Simulation summary

crystal, case, method, remark, result
*AlClI2 → *AlI2 + *Cl on NiAl(100) (Al-terminated), -, RPBE//rev-vdW-DF2, this method puts whole depositions too far uphill; an adsorbate has partly split, reaction energy for separately adsorbed reactants and products 0.05 eV
"loss of one O atom from adsorbed HCO to the Rh(100) surface, leaving CH* and O*", -, optB88-vdW//rev-vdW-DF2, not checked against measurements, reaction energy for separately adsorbed reactants and products -0.15 eV
bare Ta(110), "reaction Si2H6 → SiH3* + SiH3* (dissociative adsorption), 1.23 nm² cell", RPBE//r2SCAN+rVV10, not checked against measurements, "reaction energy for the lowest-energy site found, from separated reactants to product -2.95 eV"
the reaction Al(C2H5)Cl* → AlCl* + C2H5* on Al/Ru-terminated RuAl(110), -, r2SCAN+rVV10//rev-vdW-DF2, this method puts whole depositions too far uphill; the slab's lower magnetic state isn't used, reaction energy for separately adsorbed reactants and products -0.35 eV
CO2* → CO* + O* on Ru(10-15) precovered with 8.9 O/nm², 1.35 nm² cell, rev-vdW-DF2, "not checked against measurements; the layer rearranges into a higher form than its reference, and a lower one may exist; the search may have missed a lower arrangement of the layer", reaction energy for separately adsorbed reactants and products 0.15 eV
silicon-rich hydrogenated amorphous silicon nitride (SiN:H) with 13% H (modelled as Si52N56H16), "reaction Si-H + H2 → Si-H + H2 of one molecule with one Si-H bond, at one 1.48 Å bond picked as typical, with the attacked Si bonded to 1 H and 3 N, and the leaving H to 1 Si", r2SCAN+rVV10, "this method missed its lab check on reaction energies; the glass is a bond-switching model; an exchange, so it measures only a rearrangement of the glass", "energy of reaction (referenced to the free gas and pristine glass, with the byproduct desorbed to the gas phase, negative when favorable) 0.00 eV"
decomposition of adsorbed CHCHCCHCCH to adsorbed CHCCHCCH and adsorbed CH on the Ir(100) surface, -, rev-vdW-DF2, not checked against measurements, reaction energy for separately adsorbed reactants and products -0.13 eV
surface step Al(CH3)2Cl2* → Al(CH3)Cl2* + CH3* on Al-terminated ZrAl3(110) with the D0₂₃ structure, -, RPBE//rev-vdW-DF2, this method puts whole depositions too far uphill, reaction energy for separately adsorbed reactants and products -0.28 eV
hydroxylated rutile-SnO2(110) carrying 4.7 terminal OH nm⁻² and 4.7 bridging OH nm⁻², "reaction O-Sn(NMe2)3* → O-Sn(NMe2)(NMeCH2)* + HNMe2 (hydrogen transfer between ligands; following O-H* + Sn(NMe2)4 → O-Sn(NMe2)3* + HNMe2; the grafted Sn is bonded to one O and one OH of the surface), 1.29 nm² cell", r2SCAN+rVV10, not checked against measurements; a structure isn't fully relaxed; sensitive to the slab's thickness; the starting surface has a lower form, "energy of reaction to the separated products, best of the sites examined 2.02 eV"
H/Si(110) at a coverage of one H on each first-layer Si, "reaction Si-H* + Ti(NMe2)4 → Si-Ti(NMe2)3* + HNMe2 (ligand exchange on a hydrogen-ended surface), 1.25 nm² cell", r2SCAN+rVV10, not checked against measurements, reaction energy from separated reactants to separated products 0.13 eV
fluorinated β-Ga2O3(010) with 2.9 terminal and 8.7 bridging F per nm², "etch step *GaF2 + *O + HF(g) + H2O(g) → *GaF2-F + *O-H + H2O(g) (HF splitting its H-F bond over GaF2 and O, with H2O as the proton's relay), at a site with one Ga that starts bonded to F at 1.75, F at 1.99, O at 1.87, O at 1.87 and O at 2.05 Å, 1.37 nm² cell", rev-vdW-DF2//r2SCAN+rVV10, "not checked against measurements; the product is barely a minimum; the surface is metastable, as it has a lower form", ΔE_rxn from isolated reactants to adsorbed products (before desorption) -1.13 eV; energy required to desorb the volatile reaction product 0.75 eV
bare monoclinic ZrO2(001), "etch step (*Cl)3(*O)(*OH)ZrCl → the surface without it + ZrCl4(g) (ZrCl4 leaving; once the site has reacted with 4 HCl), 1.07 nm² cell", r2SCAN+rVV10, "not checked against measurements; the surface is metastable, as it has a lower form", reaction energy for infinitely separated products 2.65 eV
otherwise unpassivated Ge(001)-(2×1), "reaction Si2H5* → SiH2* + SiH3* (decomposition of an adsorbed fragment; the group's SiH3 moves to a surface Ge atom that is bonded to its site, and its Si atom bonds to a surface Ge atom that is bonded to its site) at neighbouring atoms of two dimers in one row (Ge-Si2H5 and Ge-H), 2.56 nm² cell", HSE06-D3(BJ)//r2SCAN+rVV10, "not checked against measurements; a state with two lone dangling bonds may have a lower, spin-polarized form", energy of reaction 0.01 eV
CH2C(CH2)NC* dissociation into CH2CCH2* and CN* on the Ni/Si-terminated NiSi(111) surface, -, RPBE//rev-vdW-DF2, not checked against measurements, reaction energy for separately adsorbed reactants and products -0.38 eV
reaction Al(CH3)2* + CuCl* → Al(CH3)2Cl* + Cu* on Al/Cu-terminated θ-CuAl2(101), -, optB88-vdW//rev-vdW-DF2, this method puts whole depositions too far uphill, reaction energy for separately adsorbed reactants and products -0.30 eV
reaction Al(iPr-amd)(CH3)* → Al(iPr-amd)* + CH3* on Al/Cu-terminated η2-CuAl(001) (axes b < c < a), "iPr-amd: N,N'-diisopropylacetamidinate", r2SCAN+rVV10//rev-vdW-DF2, this method puts whole depositions too far uphill, reaction energy for separately adsorbed reactants and products 0.79 eV